[ωB97M-V/SMD//B3LYP-D4] the aqueous cleavage of the Si-O bond of Si(CH2OH)(OH)2-OSiH3 (a cluster model of a low-k film or a silane's monolayer) by acid hydrolysis with H3O⁺, 3 further explicit waters, etchant at 1 mol/L, associative path (remark: this method missed its lab check; probably too high, as the hydronium must stay beside the bond): ΔGRC relative to isolated reactants (T = 25 °C) = 24.2 kJ mol⁻¹, G_rel of the intermediate (adduct, 25 °C, separated reactants as reference) = 79.9 kJ mol⁻¹, free energy of the product complex with respect to the isolated reactants at 25 °C = 48.2 kJ mol⁻¹
[ωB97M-V/C-PCM//B3LYP-D4] the aqueous cleavage of the Al-As bond of Al(OH)2(H2O)-AsH2 (a cluster model of AlAs) by HF, 3 further explicit waters, etchant at 1 mol/L, a path on which the metal first binds the new group (remark: this method missed its lab check; includes the metal's uptake of water; the metal may hold too few waters): ΔGRC relative to isolated reactants (T = 25 °C) = -20.1 kJ mol⁻¹, relative Gibbs free energy of TS1 (Al-F bond forming and 2 H transfers, 25 °C, separated reactants set to zero) = 5.5 kJ mol⁻¹, Gibbs energy change at 25 °C from the separated reactants to the first intermediate (bond uncleaved, metal bearing a new group other than water) = -55.9 kJ mol⁻¹, G_rel of the 2nd TS (2 H transfers, T = 25 °C, zero at isolated reactants) = 1.4 kJ mol⁻¹, Gibbs free energy of the second intermediate (bond intact, new non-water ligand on the metal) relative to the separated reactants at 25 °C = -57.7 kJ mol⁻¹, Gibbs free energy change from the isolated reactants to transition state 3 (aluminum–arsenic bond scission) at 25 °C = -61.4 kJ mol⁻¹
[ωB97M-V/C-PCM//B3LYP-D4] the aqueous cleavage of the Si-O bond of Si(OH)F2-OSi(OH)3 (a cluster model of SiO2) by F⁻ with NH4⁺, 3 further explicit waters, etchant at 1 mol/L, its parts already together, associative path (remark: this method missed its lab check): ΔGRC relative to isolated reactants (T = 25 °C) = -9.5 kJ mol⁻¹, activation free energy from the separated reactants to the first transition state (Si–F bond formation) at 25 °C = 14.2 kJ mol⁻¹, free energy of intermediate 1 (adduct) at 25 °C with respect to the separated reactants = -29.1 kJ mol⁻¹, G(TS2) − ΣG(isolated reactants) for the Si–O bond-forming step at 25 °C = 10.5 kJ mol⁻¹, ΔG(separated reactants → adduct Int2) at 25 °C = -0.5 kJ mol⁻¹, Gibbs free energy of TS3 (3 H transfers) relative to the separated reactants at 25 °C = 45.3 kJ mol⁻¹
[DLPNO-CCSD(T)/CBS//B3LYP-D4 plus ωB97M-V/SMD solvation] reaction of H3PO4 with Si(OSiH3)F2–OSiH3 (model compound for SiO2) that cleaves the Si–O linkage in aqueous solution, no extra explicit H2O, [etchant] = 1 M, associative mechanism (remark: this method missed its lab check): ΔGRC relative to isolated reactants (T = 25 °C) = 29.8 kJ mol⁻¹, activation free energy from the separated reactants to the first transition state (Si–O bond formation) at 25 °C = 50.8 kJ mol⁻¹, G_rel of the intermediate (adduct, 25 °C, separated reactants as reference) = 44.0 kJ mol⁻¹, ΔG(TS2, Si–O cleavage + H transfer) vs. separated reactants at 25 °C = 73.7 kJ mol⁻¹, free energy of the product complex with respect to the isolated reactants at 25 °C = 43.2 kJ mol⁻¹
[r2SCAN-D4/SMD//B3LYP-D4] the aqueous cleavage of the Si-O bond of Si(OH)F2-OSiH3 (a cluster model of SiO2) by H3PO4 with H3O⁺, 3 further explicit waters, etchant at 1 mol/L, its parts already together, associative path (remark: this method missed its lab check): ΔGRC relative to isolated reactants (T = 25 °C) = 25.0 kJ mol⁻¹, activation free energy from the separated reactants to the first transition state (Si–O bond formation) at 25 °C = 44.0 kJ mol⁻¹, free energy of intermediate 1 (adduct) at 25 °C with respect to the separated reactants = 33.3 kJ mol⁻¹, relative Gibbs energy of TS2 (hydrogen transfer, 25 °C, separated reactants as zero) = 59.2 kJ mol⁻¹, ΔG(separated reactants → adduct Int2) at 25 °C = 58.5 kJ mol⁻¹, Gibbs free energy change from the isolated reactants to transition state 3 (silicon–oxygen bond scission) at 25 °C = 63.3 kJ mol⁻¹
[PBE0-D3(BJ)/SMD//B3LYP-D4] reaction of H3PO4 with Ge(SiH3)3–OH (model compound for SiGe) that cleaves the Ge–O linkage in aqueous solution, 3 extra explicit H2O, [etchant] = 1 M, direct route, no adduct (remark: this method missed its lab check): ΔGRC relative to isolated reactants (T = 25 °C) = 7.6 kJ mol⁻¹, activation free energy with respect to the isolated reactants at 25 °C (Ge–O scission with new Ge–O bond formation and 2 H transfers) = 49.4 kJ mol⁻¹, free energy of the product complex with respect to the isolated reactants at 25 °C = -6.2 kJ mol⁻¹
[r2SCAN-D4/SMD//B3LYP-D4] SiH2(OH)-SiH3 + HF + H3O⁺ (aqueous Si–Si cleavage, Si cluster model), associative reaction path, 1 M etchant as a preformed complex, 3 added explicit waters (remark: this method missed its lab check): ΔGRC relative to isolated reactants (T = 25 °C) = 23.8 kJ mol⁻¹, relative Gibbs free energy of TS1 (Si-F bond forming and 3 H transfers, 25 °C, separated reactants set to zero) = 45.2 kJ mol⁻¹, G_rel of the intermediate (adduct, 25 °C, separated reactants as reference) = 17.8 kJ mol⁻¹, Gibbs free energy of TS2 (Si–Si cleavage with 3 H transfers) relative to the separated reactants at 25 °C = 102.4 kJ mol⁻¹, free energy of the product complex with respect to the isolated reactants at 25 °C = -93.5 kJ mol⁻¹
[ωB97M-V/C-PCM//B3LYP-D4] aqueous cleavage of the Si-Ge bond of Si(OH)-Ge at a corner of a ten-atom cage cut from silicon and capped with H, as on a (111) face, with Si elsewhere (a cluster model of SiGe) by water, model with 3 extra explicit waters, reacting directly in pure water without forming an adduct (remark: this method missed its lab check): ΔGRC relative to isolated reactants (T = 25 °C) = 15.6 kJ mol⁻¹, Gibbs free energy of the intermediate (bond cleaved, new group on the central atom) relative to the separated reactants at 25 °C = 82.6 kJ mol⁻¹, relative Gibbs energy of TS2 (hydrogen transfer, 25 °C, separated reactants as zero) = 80.0 kJ mol⁻¹, free energy of the product complex with respect to the isolated reactants at 25 °C = -33.3 kJ mol⁻¹
[r2SCAN-D4/SMD//B3LYP-D4] aqueous-phase scission of the silicon–oxygen bond in Si(OSiH3)F2-OSiH3 (a molecular model for SiO2) by the HF2⁻ ion, 4 additional explicit water molecules, 1 M etchant, associative mechanism (remark: this method missed its lab check): ΔGRC relative to isolated reactants (T = 25 °C) = 21.5 kJ mol⁻¹, free energy of intermediate 1 (adduct) at 25 °C with respect to the separated reactants = -4.5 kJ mol⁻¹, free energy of the Si–F bond-forming/H-transfer transition state TS2 at 25 °C relative to the reactants at infinite separation = 17.1 kJ mol⁻¹, ΔG(separated reactants → adduct Int2) at 25 °C = -13.5 kJ mol⁻¹, ΔG(separated reactants → adduct IM3) at 25 °C = -14.4 kJ mol⁻¹, ΔG_TS4 relative to the sum of the isolated reactants (Si-O scission, T = 25 °C) = 6.5 kJ mol⁻¹
[r2SCAN-D4/SMD//B3LYP-D4] aqueous reaction of water with the AlN model cluster AlCl2(H2O)-NH2 that breaks the Al–N bond, hydrolyzed in pure water, 3 more waters included explicitly (remark: this method missed its lab check; includes the metal's uptake of water; the metal may hold too few waters): ΔGRC relative to isolated reactants (T = 25 °C) = -6.9 kJ mol⁻¹, relative Gibbs free energy of the Al–N cleavage TS at 25 °C (separated reactants = 0) = 28.5 kJ mol⁻¹, free energy of the product complex with respect to the isolated reactants at 25 °C = -23.9 kJ mol⁻¹
[ωB97M-V/SMD//B3LYP-D4] aqueous cleavage of the Si-O bond of SiH(CH3)2-OSiH3 (a cluster model of a silylated oxide or low-k film) by HF with H3O⁺, 3 additional explicit water molecules, 1 M preassociated etchant, direct pathway without adduct formation (remark: this method missed its lab check): ΔGRC relative to isolated reactants (T = 25 °C) = 30.4 kJ mol⁻¹, free energy of activation for Si–F bond formation with Si–O bond cleavage and 2 hydrogen transfers at 25 °C, measured from the isolated reactants = 70.7 kJ mol⁻¹, free energy of the product complex with respect to the isolated reactants at 25 °C = 12.2 kJ mol⁻¹
[ωB97M-V/C-PCM//B3LYP-D4] breaking of the Ti-O bond of Ti(OSiH3)2(OH)-OSiH3 by water in aqueous solution (a model cluster for titanium silicate), hydrolyzed in pure water, 3 more waters included explicitly (remark: this method missed its lab check; includes the metal's uptake of water; the metal may hold too few waters; forms with a further bridge, which can be much lower, were left out): ΔGRC relative to isolated reactants (T = 25 °C) = 20.6 kJ mol⁻¹, relative Gibbs free energy of the Ti–O cleavage TS at 25 °C (separated reactants = 0) = 48.8 kJ mol⁻¹, free energy of the product complex with respect to the isolated reactants at 25 °C = 35.7 kJ mol⁻¹
[ωB97M-V/C-PCM//B3LYP-D4] breaking of the Si-N bond of the SiN_x model cluster Si(NHSiH3)(NH2)2-NHSiH3 by the H3PO4/H3O⁺ pair in water, associative reaction path, 1 M etchant as a preformed complex, 3 added explicit waters (remark: this method missed its lab check): ΔGRC relative to isolated reactants (T = 25 °C) = -16.1 kJ mol⁻¹, activation free energy from the separated reactants to the first transition state (Si–O bond formation) at 25 °C = -3.1 kJ mol⁻¹, free energy of intermediate 1 (adduct) at 25 °C with respect to the separated reactants = -78.5 kJ mol⁻¹, relative Gibbs energy of TS2 (hydrogen transfer, 25 °C, separated reactants as zero) = -43.6 kJ mol⁻¹, ΔG(separated reactants → adduct Int2) at 25 °C = -54.0 kJ mol⁻¹, Gibbs free energy change at 25 °C from the isolated reactants to the third transition state (transfer of hydrogen) = -31.3 kJ mol⁻¹
[LC-ωPBE-D3(BJ)/SMD//B3LYP-D4] Si–C bond cleavage in the low-k organosilicate cluster model Si(OSiH3)(OH)2–CH3 by two HF molecules in aqueous solution, associative reaction path, 1 M etchant as a preformed complex, 3 added explicit waters (remark: this method missed its lab check): ΔGRC relative to isolated reactants (T = 25 °C) = 23.5 kJ mol⁻¹, relative Gibbs free energy of TS1 (Si-F bond forming and 2 H transfers, 25 °C, separated reactants set to zero) = 78.4 kJ mol⁻¹, G_rel of the intermediate (adduct, 25 °C, separated reactants as reference) = 58.0 kJ mol⁻¹, G(TS2) − ΣG(isolated reactants) for Si–C breaking with 2 H transfers at 25 °C = 172.9 kJ mol⁻¹, free energy of the product complex with respect to the isolated reactants at 25 °C = -78.6 kJ mol⁻¹
[r2SCAN-D4/SMD//B3LYP-D4] the aqueous cleavage of the Si-H bond of Si(SiH3)2(OH)-H (a cluster model of silicon) by OH⁻ with N(CH3)4⁺, 3 further explicit waters, etchant at 1 mol/L, its parts already together, associative path (remark: this method missed its lab check): ΔGRC relative to isolated reactants (T = 25 °C) = -24.2 kJ mol⁻¹, Gibbs energy of activation for TS1 measured from the separated reactants (Si-O formation and H transfer, 25 °C) = 26.6 kJ mol⁻¹, free energy of intermediate 1 (adduct) at 25 °C with respect to the separated reactants = 10.4 kJ mol⁻¹, Gibbs free energy change at 25 °C from the separated reactants to the second intermediate, with the bond broken and a new group bonded to the central atom = 7.7 kJ mol⁻¹, free energy of the product complex with respect to the isolated reactants at 25 °C = -100.2 kJ mol⁻¹
[ωB97M-V/SMD//B3LYP-D4] reaction of H3PO4 with Si(OH)2F–OSi(OH)3 (model compound for SiO2) that cleaves the Si–O linkage in aqueous solution, 1 explicit waters beyond the reactants, c(etchant) = 1 mol/L, associative (remark: this method missed its lab check): ΔGRC relative to isolated reactants (T = 25 °C) = 0.7 kJ mol⁻¹, free energy of intermediate 1 (adduct) at 25 °C with respect to the separated reactants = 20.1 kJ mol⁻¹, relative Gibbs energy of TS2 (hydrogen transfer, 25 °C, separated reactants as zero) = 51.0 kJ mol⁻¹, ΔG(separated reactants → adduct Int2) at 25 °C = 47.8 kJ mol⁻¹, Gibbs free energy change from the isolated reactants to transition state 3 (silicon–oxygen bond scission) at 25 °C = 51.0 kJ mol⁻¹, free energy of the product complex with respect to the isolated reactants at 25 °C = 22.0 kJ mol⁻¹
[LC-ωPBE-D3(BJ)/SMD//B3LYP-D4] aqueous cleavage of the Si-Ge bond of Si(OH)-Ge at a corner of a ten-atom cage cut from silicon and capped with H, as on a (111) face, with Si elsewhere (a cluster model of SiGe) by HF2⁻, 3 additional explicit water molecules, 1 M etchant, associative mechanism (remark: this method missed its lab check): ΔGRC relative to isolated reactants (T = 25 °C) = 20.7 kJ mol⁻¹, activation free energy from the separated reactants to the first transition state (Si–F bond formation) at 25 °C = 54.2 kJ mol⁻¹, free energy of intermediate 1 (adduct) at 25 °C with respect to the separated reactants = 50.5 kJ mol⁻¹, Gibbs free energy change at 25 °C from the separated reactants to the second intermediate, with the bond broken and a new group bonded to the central atom = 61.4 kJ mol⁻¹, Gibbs free energy change at 25 °C from the isolated reactants to the third transition state (transfer of hydrogen) = 68.3 kJ mol⁻¹, free energy of the product complex with respect to the isolated reactants at 25 °C = -26.4 kJ mol⁻¹
[PBE0-D3(BJ)/SMD//B3LYP-D4] the aqueous cleavage of the Si-H bond of Si(SiH3)(OH)2-H (a cluster model of silicon) by water (helped by H3PO4), 3 further explicit waters, etchant at 1 mol/L, associative path (remark: this method missed its lab check): ΔGRC relative to isolated reactants (T = 25 °C) = 6.4 kJ mol⁻¹, G_rel of the intermediate (adduct, 25 °C, separated reactants as reference) = 78.5 kJ mol⁻¹, free energy of the second transition state (Si–H bond breaking and hydrogen transfer) with respect to the isolated reactants at 25 °C = 76.8 kJ mol⁻¹, free energy of the product complex with respect to the isolated reactants at 25 °C = -67.6 kJ mol⁻¹
[ωB97M-V/C-PCM//B3LYP-D4] aqueous-phase scission of the indium–nitrogen bond in InCl2(H2O)-NHIn(OH)2(H2O) (a molecular model for InN) by the HF2⁻ ion, pathway with the entering group first bound to the metal, at 1 M etchant with 3 more explicit waters (remark: this method missed its lab check; includes the metal's uptake of water; the metal may hold too few waters; forms with a further bridge, which can be much lower, were left out): ΔGRC relative to isolated reactants (T = 25 °C) = -69.6 kJ mol⁻¹, activation free energy from the separated reactants to the first transition state (In–F bond formation) at 25 °C = -40.1 kJ mol⁻¹, relative Gibbs energy ΔG of the intermediate (bond uncleaved, incoming non-water group bound to the metal, 25 °C, separated reactants as zero) = -89.6 kJ mol⁻¹, ΔG(TS2, In–N cleavage + H transfer) vs. separated reactants at 25 °C = -30.1 kJ mol⁻¹, free energy of the product complex with respect to the isolated reactants at 25 °C = -116.5 kJ mol⁻¹
[PBE0-D3(BJ)/SMD//B3LYP-D4] Si–N bond-breaking reaction between HF2⁻ and a cluster mimicking silicon nitride (Si(OH)3-NH2) under aqueous conditions, 4 additional explicit water molecules, 1 M etchant, associative mechanism (remark: this method missed its lab check): ΔGRC relative to isolated reactants (T = 25 °C) = -6.5 kJ mol⁻¹, activation free energy from the separated reactants to the first transition state (Si–F bond formation) at 25 °C = 23.5 kJ mol⁻¹, G_rel of the intermediate (adduct, 25 °C, separated reactants as reference) = -30.7 kJ mol⁻¹, G_rel(TS2) at 25 °C (Si–N bond rupture, isolated reactants = 0) = -12.4 kJ mol⁻¹, free energy of the product complex with respect to the isolated reactants at 25 °C = -40.8 kJ mol⁻¹
[r2SCAN-D4/SMD//B3LYP-D4] cleavage of the Ge–Si bond by aqueous F⁻ in the GeH2(SiH3)-SiH3 cluster model of SiGe, 4 extra explicit H2O, [etchant] = 1 M, direct route, no adduct (remark: this method missed its lab check): ΔGRC relative to isolated reactants (T = 25 °C) = 23.0 kJ mol⁻¹, Gibbs energy of the first transition state relative to the separated reactants (Ge-F forms, Ge-O forms and Ge-Si breaks, 25 °C) = 173.0 kJ/mol, Gibbs free energy of the intermediate (bond cleaved, new group on the central atom) relative to the separated reactants at 25 °C = 163.5 kJ mol⁻¹, ΔG(TS2, Ge–F cleavage + H transfer) vs. separated reactants at 25 °C = 159.2 kJ mol⁻¹, free energy of the product complex with respect to the isolated reactants at 25 °C = 44.7 kJ mol⁻¹
[LC-ωPBE-D3(BJ)/SMD//B3LYP-D4] reaction of HCl with Al(OH)2(H2O)–SbH2 (model compound for AlSb) that cleaves the Al–Sb linkage in aqueous solution, 3 additional explicit water molecules, 1 M preassociated etchant, incoming ligand binds to the metal first (remark: this method missed its lab check; includes the metal's uptake of water; the metal may hold too few waters): ΔGRC relative to isolated reactants (T = 25 °C) = -31.6 kJ mol⁻¹, G_rel(TS2) at 25 °C (Al–Sb bond rupture, isolated reactants = 0) = 5.9 kJ mol⁻¹, Gibbs energy of the second intermediate relative to the separated reactants (with the bond broken and a new group other than water on the metal, 25 °C) = -19.9 kJ/mol, Gibbs free energy change at 25 °C from the isolated reactants to the third transition state (transfer of hydrogen) = -11.1 kJ mol⁻¹
[PBE0-D3(BJ)/SMD//B3LYP-D4] oxidative attack of aqueous ClO⁻ on the Ge–Si bond of the GeH(SiH3)(OH)–SiH3 cluster model of SiGe, explicit solvation by 3 extra waters, 1 molar etchant, oxidation in more than one elementary step (remark: this method missed its lab check): ΔGRC relative to isolated reactants (T = 25 °C) = 18.0 kJ mol⁻¹, activation free energy from the separated reactants to the first transition state (Si–O bond formation) at 25 °C = 40.9 kJ mol⁻¹, G_rel (intermediate, scissile bond intact, 25 °C, zero at separated reactants) = 31.9 kJ mol⁻¹, Gibbs energy of the second transition state relative to the separated reactants (Ge-O forms, Ge-Si breaks and O-Cl breaks, 25 °C) = 36.8 kJ/mol, free energy of the product complex with respect to the isolated reactants at 25 °C = -389.5 kJ mol⁻¹
[PBE0-D3(BJ)/SMD//B3LYP-D4] the aqueous oxidation of the Si-Si bond of Si(OH)3-SiH(SiH3)2 (a cluster model of silicon) by HO2⁻, 3 further explicit waters, etchant at 1 mol/L, multistep oxidation (remark: this method missed its lab check): ΔGRC relative to isolated reactants (T = 25 °C) = -22.5 kJ mol⁻¹, activation free energy from the separated reactants to the first transition state (Si–O bond formation) at 25 °C = 21.0 kJ mol⁻¹, G_rel of the intermediate (adduct, 25 °C, separated reactants as reference) = 1.9 kJ mol⁻¹, G(TS2) − G(separated reactants) for Si–O bond making, Si–Si and O–O bond breaking and H transfer at 25 °C = 10.6 kJ mol⁻¹, free energy of the product complex with respect to the isolated reactants at 25 °C = -519.3 kJ mol⁻¹